Calculated properties

Within DD-PBE0 on HSE06 geometries, the N_Si–O_i complex in silicon (charge 0, spin 1/2, about C1 symmetry, nucleus: Si with 3 Si at 2.32 to 2.33 Å, with the most spin) is found to have a net spin on the atom (in its Voronoi cell) of 0.524 electrons. Within LAK on r2SCAN geometries, a Ga atom (bonded to 4 O; 3.95 Å from the defect) at interstitial H (charge -1; as H on metal; nearest metals Zn at 1.8 Å, In at 1.9 Å, Zn at 2.5 Å, Ga at 2.8 Å and In at 3.1 Å) in low-density amorphous InGaZnO4 (5.53 g/cm³) (remark: such values missed their lab check; a learned potential made the glass; usually not the lowest form at this charge) is found to have a quadrupole coupling C_Q of ⁷¹Ga of -12.0 MHz. Within rev-vdW-DF2, the reaction step from N(CH3)2* and H2O* to HN(CH3)2* and OH* on the W(110) facet (remark: not checked against measurements) is found to have a reaction energy (each species adsorbed separately) of -0.58 eV. the addition channel of the gas-phase WO2Cl2 + SiH4 reaction leading to WH(O)(SiH3O)Cl2 was studied in ωB97X-D3(BJ), where its reaction entropy at 298 K and 1 bar equals -126.2 J/(mol K) and its zero-point contribution to the reaction enthalpy equals 9.2 kJ/mol. Y-doped wurtzite Ga0.75Sc0.25N with Y on 8.33% of cation sites (zero pressure, single Ga32Sc12Y4N48 SQS realization, uniform (no nucleation or domain walls) switching through the layered hexagonal structure) was studied in DFT (PBEsol) (remark: not checked against measurements), where its switching barrier equals 198.4 meV per formula unit and its energy of the reversed state relative to the start, with the dopants left in place equals 7.8 meV per formula unit. gaseous RuBr2(CO)2 (name: dibromodicarbonylruthenium) was studied in B2GP-PLYP-D3(BJ)//ωB97X-D3(BJ) (remark: not checked against measurements; a ground state's spin is unsure), where its adiabatic ionization energy equals 8.99 eV. An O atom (bonded to 2 In, 1 Ga and 1 Zn; 4.00 Å from the defect) at an O vacancy (charge +2; the missing O was bonded to 2 In and 1 Ga; nearest metals In at 2.2 Å, Ga at 2.7 Å, Zn at 2.7 Å, In at 2.7 Å and Zn at 3.0 Å) in a-InGaZnO (In:Ga:Zn = 2:1:1) was studied in HSE06 on r2SCAN geometries (remark: such values missed their lab check; a learned potential made the glass), where its quadrupole coupling C_Q of ¹⁷O equals 3.07 MHz. the W2N (fcc metal with ordered N in half of its octahedral holes)(001) / bcc W(110) junction (from bottom to top, interface supercell of 3:8 surface cells, strain no more than 2.3%, close-packed rows 8° off those of the crystal before) was studied in PBEsol + Landauer transport (remark: the same calculation in r2SCAN missed its lab check on sharp joins of pure metals; an idealized interface; may not be converged; a lower structure may exist), where its specific resistance equals 2.96 fΩ m², its mean electron reflection probability (incident from the lower W2N) equals 68.2 %, its mean electron reflection probability (incident from the upper W) equals 73.6 % and its Landauer conductance per area equals 0.2392 ×10¹⁵ S/m². Within PBE0-D3(BJ)/SMD//B3LYP-D4, the aqueous cleavage of the Si-N bond of Si(NH2)3-NHBH2 (a cluster model of SiBN) by acid hydrolysis with H3O⁺ (3 further explicit waters, etchant at 1 mol/L, associative path) (remark: this method missed its lab check; the change with temperature is unreliable; probably overstates the barrier, as another protonated group would leave first; ωB97M-V's Si-N barriers are far below those from measured etch rates) is found to have a log10 of the Eyring rate per bond in s⁻¹ (80 °C, 1 mol/L of etchant) of -4.1 and a log10 of the Eyring rate per bond in s⁻¹ (160 °C, 1 mol/L of etchant) of -1.0. Within ωB97M-V without VV10//ωB97X-D3(BJ), gaseous AlH2(NH2) (name: amidodihydridoaluminium) is found to have a dipole moment of 1.12 D. rock salt Zn0.67Mg0.33O with Be on 8.33% of the cation sites (stress-free, one quasi-random Zn28Mg16Be4O48 cell) was studied in r2SCAN+rVV10, where its mean Bader charge of Zn equals 1.32 e, its mean Bader charge of Mg equals 1.75 e, its mean Bader charge of Be equals 1.76 e and its mean Bader charge of O equals -1.50 e. Within r2SCAN meta-GGA, a freestanding 3.98 nm (0001) film of molybdenum phosphide (space group P-6m2) (25 atomic planes, both outermost planes Mo, [11-20] transport at 300 K, from projections onto atom-centered spheres) is found to have a share of the ballistic conductance carried by surface states (over 75% of their weight within 5 Å of the surface) of 11 %.